DFT results

We ran vdW-DF-C09 on lonsdaleite-type Sn(0001) (3.8 Å slab, dangling bonds saturated with H) and found that its surface energy referenced to the bulk and molecular H2 is 0.373 J/m^2.
We ran DFT (PBE) on Si(110) (5.8 Å slab, dangling bonds saturated with H) (remark: doubtful: it includes the strain energy of another functional's geometry) and found that its surface energy referenced to the bulk and molecular H2 is 0.140 J/m^2.
We ran r2SCAN meta-GGA on Ge(111) (16.4 Å slab, dangling bonds saturated with H) (remark: doubtful: it includes the strain energy of another functional's geometry) and found that its surface energy referenced to the bulk and molecular H2 is 0.316 J/m^2.
We ran SCAN on wurtzite Si0.5Ge0.5(10-10) (13.6 Å slab, dangling bonds saturated with H) (remark: doubtful: it includes the strain energy of another functional's geometry) and found that its surface energy referenced to the bulk and molecular H2 is 0.252 J/m^2.
When the (100) surface of Ge2Si in Pmn21 (5.9 Å film, hydrogen-capped) is calculated with DFT-LDA, the surface energy referenced to the bulk and molecular H2 is 0.226 J/m^2.
We ran DFT-LDA on wurtzite SiC(10-10) (10.7 Å slab, dangling bonds saturated with H) and found that its surface energy referenced to the bulk and molecular H2 is -0.273 J/m^2.
When the (0001) surface of lonsdaleite (C) in P63/mmc (8.3 Å film, hydrogen-capped) is calculated with DFT (PBEsol), the surface energy referenced to the bulk and molecular H2 is -0.978 J/m^2.
We ran DFT (PBE) on ordered Ge0.4Si0.6(110) in C2/m, #12 (7.7 Å slab, dangling bonds saturated with H) (remark: doubtful: it includes the strain energy of another functional's geometry) and found that its surface energy referenced to the bulk and molecular H2 is 0.230 J/m^2.
We ran r2SCAN+rVV10 on SnSi5(010) in Imm2, #44 (11.9 Å slab, dangling bonds saturated with H) (remark: doubtful: it includes the strain energy of another functional's geometry) and found that its surface energy referenced to the bulk and molecular H2 is 0.260 J/m^2.
When GeSi2(11-20) in P3m1, #156 (7.8 Å slab, dangling bonds saturated with H) is calculated with DFT (PBEsol), the surface energy referenced to the bulk and molecular H2 is 0.218 J/m^2.
When ordered Si0.5Sn0.5(100) in Pmm2, #25 (10.5 Å slab, dangling bonds saturated with H) is calculated with PET-OMat-S (machine-learned potential), the surface energy referenced to the bulk and molecular H2 is 0.134 J/m^2.
We ran PET-OMAD-S (machine-learned potential) on ordered Sn0.25Si0.75(11-20) in P3m1, #156 (8.1 Å slab, dangling bonds saturated with H) and found that its surface energy referenced to the bulk and molecular H2 is 0.119 J/m^2.